Calculated properties

hexagonal ordered Sc0.625Al0.375N [P-6m2], P-6m2 configuration, 25% heteroatomic pairs
functional: r2SCAN
remark: doubtful
energy difference ΔE with respect to the P-6m2 arrangement having 75% dissimilar-atom pairs: -50.96 meV per atom